compound; case; method; remark; result
amorphous phase of InGaZnO4 (3 K/ps quench); "O atom (bonded to 1 In, 1 Ga and 2 Zn; 3.71 Å from the defect) at interstitial H (charge +1; as a hydroxyl; nearest metals Ga at 2.3 Å, Ga at 2.6 Å, In at 2.8 Å, In at 3.1 Å and In at 3.1 Å)"; LAK on r2SCAN geometries; "such values missed their lab check; a learned potential made the glass"; C_Q (e²qQ/h) of ¹⁷O 4.66 MHz
amorphous indium gallium zinc oxide with an atomic ratio of In:Ga:Zn = 1:1:2; "O atom (bonded to 1 In and 2 Zn; 3.42 Å from the defect) at interstitial H (charge +1; as a hydroxyl; nearest metals Zn at 2.5 Å, Zn at 2.6 Å, In at 2.7 Å, In at 2.8 Å and Ga at 2.9 Å)"; LAK on r2SCAN geometries; "such values missed their lab check; a learned potential made the glass; includes a lasting rearrangement of the glass"; C_Q (e²qQ/h) of ¹⁷O -2.12 MHz
amorphous indium gallium zinc oxide with an atomic ratio of In:Ga:Zn = 10:1:1; "O atom (neighbours In at 2.06 Å (which has 4 O), In at 2.20 Å (6 O), In at 2.20 Å (6 O), In at 2.42 Å (5 O); 2.83 Å from the defect) at an O vacancy (charge 0; the missing O was bonded to 2 In and 1 Ga; nearest metals Ga at 1.8 Å, In at 2.1 Å, In at 2.6 Å, In at 3.1 Å and In at 3.2 Å)"; r2SCAN; "such values missed their lab check; a learned potential made the glass; it may ionize in a larger cell"; "C_Q (e²qQ/h) of ¹⁷O -2.54 MHz; quadrupolar asymmetry 0.28"
amorphous indium gallium zinc oxide with an atomic ratio of In:Ga:Zn = 5:1:6; "O atom (bonded to 1 In, 1 Ga and 1 Zn; 3.62 Å from the defect) at interstitial H (charge -1; as a hydroxyl; nearest metals Zn at 2.3 Å, In at 2.6 Å, In at 2.8 Å, Zn at 2.9 Å and In at 2.9 Å)"; r2SCAN; "such values missed their lab check; a learned potential made the glass; it may ionize in a larger cell; metals trap two of the electrons, and in HSE06 such forms are almost never as stable as charge +1"; "C_Q (e²qQ/h) of ¹⁷O 4.93 MHz; quadrupolar asymmetry 0.78"
amorphous In-Ga-Zn oxide (In:Ga:Zn = 2:1:1); O atom (bonded to 2 In, 1 Ga and 1 Zn at 1.90 to 2.29 Å), defect-free, quenched sample 3; HSE06 on r2SCAN geometries; "such values missed their lab check; a learned potential made the glass"; C_Q (e²qQ/h) of ¹⁷O -3.18 MHz